{"compound": "the aqueous cleavage of the Si-N bond of Si(NHSiH3)2(OH)-NHSiH3 (a cluster model of silicon nitride) by HF with H3PO4", "system": "3 further explicit waters, etchant at 1 mol/L, its parts already together, associative path", "method": "ωB97M-V/C-PCM//B3LYP-D4", "remark": "this method missed its lab check; the change with temperature is unreliable; another path, with a much lower barrier, may be taken instead; ωB97M-V's Si-N barriers are far below those from measured etch rates", "decadic logarithm of the Eyring–Polanyi rate per bond in s⁻¹ at 80 °C with the pre-formed etchant complex at 1 mol dm⁻³": 1.4, "decadic logarithm of the Eyring–Polanyi rate per bond in s⁻¹ at 160 °C with the pre-formed etchant complex at 1 mol dm⁻³": 2.8}
{"compound": "aqueous cleavage of the Ge-Ge bond of GeH2(GeH3)-GeH3 (a cluster model of germanium) by HF with H3O⁺", "system": "3 further explicit waters, etchant at 1 mol/L, its parts already together, direct path with no adduct", "method": "ωB97M-V/C-PCM//B3LYP-D4", "remark": "this method missed its lab check; the change with temperature is unreliable; ωB97M-V's barriers for Ge and SiGe are far above those from measured etch rates", "decadic logarithm of the Eyring–Polanyi rate per bond in s⁻¹ at 80 °C with the pre-formed etchant complex at 1 mol dm⁻³": -18.9}
{"compound": "wet-etch reaction in which NH3 in water breaks the Si-Si bond of silicon modeled as a Si(SiH3)F2-SiH3 cluster", "system": "3 further explicit waters, etchant at 1 mol/L, associative path", "method": "LC-ωPBE-D3(BJ)/SMD//B3LYP-D4", "remark": "this method missed its lab check; the change with temperature is unreliable", "log10 of the reaction rate per bond in 1/s from the Eyring equation at 80 °C with 1 M etchant": -5.2}
{"compound": "oxidation of the Si–Ge bond in the SiGe cluster model Si(GeH3)2F-GeH3 by H2O2 in aqueous solution", "system": "3 further explicit waters, etchant at 1 mol/L, multistep oxidation", "method": "ωB97M-V/C-PCM//B3LYP-D4", "remark": "this method missed its lab check; the change with temperature is unreliable; ωB97M-V's barriers for Ge and SiGe are far above those from measured etch rates", "log10 of the reaction rate per bond in 1/s from the Eyring equation at 80 °C with 1 M etchant": -1.2}
{"compound": "the aqueous cleavage of the Y-O bond of Y(OH)2(H2O)-OSi(OH)3 (a cluster model of a silicate of Y) by acid hydrolysis with H3O⁺", "system": "3 further explicit waters, etchant at 1 mol/L, hydrolysis", "method": "ωB97M-V/C-PCM//B3LYP-D4", "remark": "this method missed its lab check; the change with temperature is unreliable; the metal has fewer neighbors than in many solids, so may react far more easily than its film; the metal may hold too few waters; ωB97M-V's barriers on metals are below measured ones; forms with a further bridge, which can be much lower, were left out", "log10 of the reaction rate per bond in 1/s from the Eyring equation at 80 °C with 1 M etchant": 5.9, "log10 of the reaction rate per bond in 1/s from the Eyring equation at 160 °C with 1 M etchant": 7.1}
{"compound": "attack by two HF(aq) on the SiN_x model cluster Si(OH)3-N(SiH3)2 with rupture of the Si–N bond", "system": "3 further explicit waters, etchant at 1 mol/L, its parts already together, associative path", "method": "ωB97M-V/C-PCM//B3LYP-D4", "remark": "this method missed its lab check; the change with temperature is unreliable; ωB97M-V's Si-N barriers are far below those from measured etch rates", "decadic logarithm of the Eyring–Polanyi rate per bond in s⁻¹ at 80 °C with the pre-formed etchant complex at 1 mol dm⁻³": 0.3}
{"compound": "the aqueous cleavage of the Si-O bond of Si(OH)3-OSiH3 (a cluster model of SiO2) by water (helped by NH3)", "system": "3 further explicit waters, etchant at 1 mol/L, associative path", "method": "LC-ωPBE-D3(BJ)/SMD//B3LYP-D4", "remark": "this method missed its lab check; the change with temperature is unreliable", "log10 of the reaction rate per bond in 1/s from the Eyring equation at 80 °C with 1 M etchant": 1.5}
{"compound": "the aqueous oxidation of the Si-B bond of Si(OH)3-BH3⁻ (a cluster model of boron-doped silicon) by H2O2", "system": "3 further explicit waters, etchant at 1 mol/L, one-step oxidation", "method": "LC-ωPBE-D3(BJ)/SMD//B3LYP-D4", "remark": "this method missed its lab check; the change with temperature is unreliable; B3LYP-D4 and ωB97M-V disagree, so the saddle may be misplaced", "log10 of the reaction rate per bond in 1/s from the Eyring equation at 80 °C with 1 M etchant": -13.9}
{"compound": "wet-etch step in which HCl in water breaks the In-N bond of the InN cluster model In(OH)2(H2O)-NHIn(OH)2(H2O)", "system": "3 further explicit waters, etchant at 1 mol/L, its parts already together, a path on which the metal first binds the new group", "method": "r2SCAN-D4/SMD//B3LYP-D4", "remark": "this method missed its lab check; the change with temperature is unreliable; the metal has fewer neighbors than in many solids, so may react far more easily than its film; the metal may hold too few waters; ωB97M-V's barriers on metals are below measured ones; forms with a further bridge, which can be much lower, were left out", "decadic logarithm of the Eyring–Polanyi rate per bond in s⁻¹ at 80 °C with the pre-formed etchant complex at 1 mol dm⁻³": 4.5}
{"compound": "the aqueous cleavage of the Si-H bond of SiH(SiH3)2-H (a cluster model of silicon) by OH⁻", "system": "no further explicit waters, etchant at 1 mol/L, associative path", "method": "LC-ωPBE-D3(BJ)/SMD//B3LYP-D4", "remark": "this method missed its lab check; the change with temperature is unreliable; with so few waters the separated reactants lie too high, so the etchant seems too reactive", "log10 of the reaction rate per bond in 1/s from the Eyring equation at 80 °C with 1 M etchant": 7.3}
{"compound": "HO2⁻-induced Si–Ge scission in SiH2(GeH3)-GeH3 (a cluster mimicking SiGe) in aqueous medium via a pathway that preserves the reagent's O–O bond", "system": "3 further explicit waters, etchant at 1 mol/L, associative path", "method": "ωB97M-V/C-PCM//B3LYP-D4", "remark": "this method missed its lab check; the change with temperature is unreliable; ωB97M-V's barriers for Ge and SiGe are far above those from measured etch rates", "log10 of the reaction rate per bond in 1/s from the Eyring equation at 80 °C with 1 M etchant": 7.3}
{"compound": "the aqueous cleavage of the Si-N bond of Si(NH2)-NH at a corner of the cage Si4(NH)6, whose other corners bear H (a cluster model of silicon nitride) by HF", "system": "3 further explicit waters, etchant at 1 mol/L, direct path with no adduct", "method": "PBE0-D3(BJ)/SMD//B3LYP-D4", "remark": "this method missed its lab check; the change with temperature is unreliable; ωB97M-V's Si-N barriers are far below those from measured etch rates", "log10 of the reaction rate per bond in 1/s from the Eyring equation at 80 °C with 1 M etchant": 9.7}
{"compound": "silicon–oxygen bond hydrolysis by H2O(l) in hydrogen silsesquioxane modeled as the SiH3–OSiH3 cluster", "system": "3 further explicit waters, in pure water, associative path", "method": "ωB97M-V/C-PCM//B3LYP-D4", "remark": "this method missed its lab check; the change with temperature is unreliable", "log10 of the reaction rate per bond in 1/s from the Eyring equation for pure water at 80 °C": -2.7, "log10 of the reaction rate per bond in 1/s from the Eyring equation for pure water at 160 °C": -1.4}
{"compound": "reaction of the H2PO4⁻ anion with Al(OH)2(H2O)–OAl(OH)2(H2O) (model compound for Al2O3) that cleaves the Al–O linkage in water", "system": "3 further explicit waters, etchant at 1 mol/L, a path on which the metal first binds the new group", "method": "r2SCAN-D4/SMD//B3LYP-D4", "remark": "this method missed its lab check; the change with temperature is unreliable; the metal has fewer neighbors than in many solids, so may react far more easily than its film; the metal may hold too few waters; ωB97M-V's barriers on metals are below measured ones; forms with a further bridge, which can be much lower, were left out", "log10 of the reaction rate per bond in 1/s from the Eyring equation at 80 °C with 1 M etchant": 7.1, "log10 of the reaction rate per bond in 1/s from the Eyring equation at 160 °C with 1 M etchant": 8.1}
{"compound": "aqueous oxidation of the Si-Si bond of SiH2(OH)-Si(SiH3)(GeH3)2 (a cluster model of SiGe) by HO2⁻", "system": "3 further explicit waters, etchant at 1 mol/L, multistep oxidation", "method": "r2SCAN-D4/SMD//B3LYP-D4", "remark": "this method missed its lab check; the change with temperature is unreliable", "log10 of the reaction rate per bond in 1/s from the Eyring equation at 80 °C with 1 M etchant": 7.9}
{"compound": "aqueous cleavage of the Si-O bond of Si(C2H5)(OH)2-OSiH3 (a cluster model of a low-k film or a silane's monolayer) by water", "system": "3 further explicit waters, in pure water, associative path", "method": "ωB97M-V/C-PCM//B3LYP-D4", "remark": "this method missed its lab check; the change with temperature is unreliable", "log10 of the reaction rate per bond in 1/s from the Eyring equation for pure water at 80 °C": -6.0, "log10 of the reaction rate per bond in 1/s from the Eyring equation for pure water at 160 °C": -4.4}
{"compound": "the aqueous cleavage of the Si-O bond of Si(OSiH3)2(OH)-OSiH3 (a cluster model of SiO2) by HF", "system": "3 further explicit waters, etchant at 1 mol/L, associative path", "method": "PBE0-D3(BJ)/SMD//B3LYP-D4", "remark": "this method missed its lab check; the change with temperature is unreliable", "log10 of the reaction rate per bond in 1/s from the Eyring equation at 80 °C with 1 M etchant": 1.8}
{"compound": "H3PO4-assisted hydrolysis of the Si-O bond in Si(OH)3-OB(OH)2 (a borosilicate glass cluster model) in aqueous solution", "system": "3 further explicit waters, etchant at 1 mol/L, associative path", "method": "LC-ωPBE-D3(BJ)/SMD//B3LYP-D4", "remark": "this method missed its lab check; the change with temperature is unreliable", "log10 of the reaction rate per bond in 1/s from the Eyring equation at 80 °C with 1 M etchant": 0.6, "log10 of the reaction rate per bond in 1/s from the Eyring equation at 160 °C with 1 M etchant": 0.9}
{"compound": "wet-etch step in which HF in water breaks the Si-O bond of the SiO2 cluster model SiF3-OSi(OH)F2", "system": "3 further explicit waters, etchant at 1 mol/L, associative path", "method": "PBE0-D3(BJ)/SMD//B3LYP-D4", "remark": "this method missed its lab check; the change with temperature is unreliable", "log10 of the reaction rate per bond in 1/s from the Eyring equation at 80 °C with 1 M etchant": 7.8}
{"compound": "aqueous cleavage of the Si-Ge bond of Si(OSiH3)2(GeH3)-GeH3 (a cluster model of SiGe under its native oxide) by F⁻", "system": "3 further explicit waters, etchant at 1 mol/L, associative path", "method": "PBE0-D3(BJ)/SMD//B3LYP-D4", "remark": "this method missed its lab check; the change with temperature is unreliable; rough, as its top isn't a saddle; ωB97M-V's barriers for Ge and SiGe are far above those from measured etch rates", "log10 of the reaction rate per bond in 1/s from the Eyring equation at 80 °C with 1 M etchant": 3.5}
{"compound": "aqueous cleavage of the Si-O bond of SiH3-OSiH3 (a cluster model of hydrogen silsesquioxane) by acid hydrolysis with H3O⁺", "system": "3 further explicit waters, etchant at 1 mol/L, associative path", "method": "PBE0-D3(BJ)/SMD//B3LYP-D4", "remark": "this method missed its lab check; the change with temperature is unreliable; probably too high, as the hydronium must stay beside the bond", "log10 of the reaction rate per bond in 1/s from the Eyring equation at 80 °C with 1 M etchant": 0.9, "log10 of the reaction rate per bond in 1/s from the Eyring equation at 160 °C with 1 M etchant": 1.6}
{"compound": "the aqueous cleavage of the Si-N bond of Si(NH2)2-NH in the ring Si(NH2)2NH(SiH2NH)2 (a cluster model of silicon nitride) by F⁻", "system": "3 further explicit waters, etchant at 1 mol/L, associative path", "method": "LC-ωPBE-D3(BJ)/SMD//B3LYP-D4", "remark": "this method missed its lab check; the change with temperature is unreliable; ωB97M-V's Si-N barriers are far below those from measured etch rates", "log10 of the reaction rate per bond in 1/s from the Eyring equation at 80 °C with 1 M etchant": -1.3}
{"compound": "the aqueous cleavage of the Ti-O bond of TiF3-OTi(OH)3 (a cluster model of TiO2) by acid hydrolysis with H3O⁺", "system": "3 further explicit waters, etchant at 1 mol/L, hydrolysis", "method": "ωB97M-V/C-PCM//B3LYP-D4", "remark": "this method missed its lab check; the change with temperature is unreliable; probably too high, as the hydronium must stay beside the bond; the metal has fewer neighbors than in many solids, so may react far more easily than its film; the metal may hold too few waters; ωB97M-V's barriers on metals are below measured ones; forms with a further bridge, which can be much lower, were left out", "log10 of the reaction rate per bond in 1/s from the Eyring equation at 80 °C with 1 M etchant": 3.5, "log10 of the reaction rate per bond in 1/s from the Eyring equation at 160 °C with 1 M etchant": 3.3}
{"compound": "Ga-P bond breaking by H2O in the water-solvated Ga(OH)2(H2O)-PH2 cluster model of GaP", "system": "1 further explicit water, in pure water, hydrolysis", "method": "PBE0-D3(BJ)/SMD//B3LYP-D4", "remark": "this method missed its lab check; the change with temperature is unreliable; the metal has fewer neighbors than in many solids, so may react far more easily than its film; the metal may hold too few waters; ωB97M-V's barriers on metals are below measured ones", "log10 of the reaction rate per bond in 1/s from the Eyring equation for pure water at 80 °C": 3.5, "log10 of the reaction rate per bond in 1/s from the Eyring equation for pure water at 160 °C": 3.8}